Q: What does r²SCAN give for an O atom (bonded to 1 In, 1 Ga and 1 Zn; 3.67 Å from the defect) at interstitial H (charge -1; as H on metal; nearest metals Ga at 1.5 Å, Ga at 3.6 Å, Ga at 3.6 Å and Zn at 3.9 Å) in a-InGaZnO4 at a low density of 4.75 g/cm³ (remark: such values missed their lab check; a learned potential made the glass; usually not the lowest form at this charge)?
A: The ¹⁷O C_Q is 3.51 MHz and the asymmetry η_Q of the quadrupole coupling tensor is 0.86.